Computed values

CuLa2Ca in R-3m was studied in MS-PBEl, where its near-Fermi-level density of states (DOS, window half-width ≈ 0.2 eV) equals 1.424 states/eV per atom and its average vF equals 1.951 10⁵ m/s. Within optB88-vdW, Sc3CoAl3Sn2 in P-62m (on the lattice of Sc3CoAl3Ge2) is found to have a near-Fermi-level density of states (DOS, window half-width ≈ 0.2 eV) of 0.309 states/eV per atom. Sc3Zn2Ga in P-3m1 (+1.6% biaxial strain in the (0001) plane, other dimensions held) was studied in HSEsol+SOC, where its near-Fermi-level density of states (DOS, window half-width ≈ 0.2 eV) equals 0.510 states/eV per atom, its elastic strain energy equals 6.716 meV atom⁻¹ and its half-trace of the in-plane stress tensor (compression negative) equals 3.449 GPa. Within mBEEF, MgSi5 in P-6m2 is found to have a near-Fermi-level density of states (DOS, window half-width ≈ 0.2 eV) of 0.369 states/eV per atom. Within TASK, InCu2Rh in P4/mmm is found to have a near-Fermi-level density of states (DOS, window half-width ≈ 0.2 eV) of 0.223 states/eV per atom and an average vF of 7.359 10⁵ m/s. Within LAK, Zn2RuLa3 in P4/mmm (-0.8% biaxial strain in the (001) plane) is found to have a near-Fermi-level density of states (DOS, window half-width ≈ 0.2 eV) of 0.917 states/eV per atom. Hf2Mn3Fe in R-3m (+2% uniaxial strain along [0001], other dimensions held) was studied in OFR2, where its near-Fermi-level density of states (DOS, window half-width ≈ 0.2 eV) equals 0.799 states/eV per atom, its spin polarization ratio near the Fermi energy equals 23.17 % and its maximum local spin moment equals 1.774 Bohr magnetons. VZrSe3Te in P3m1 was studied in AM05+SOC, where its near-Fermi-level density of states (DOS, window half-width ≈ 0.2 eV) equals 0.482 states/eV per atom, its maximum local spin moment equals 1.250 Bohr magnetons and its magnitude of the largest atomic orbital magnetic moment equals 0.015 Bohr magnetons.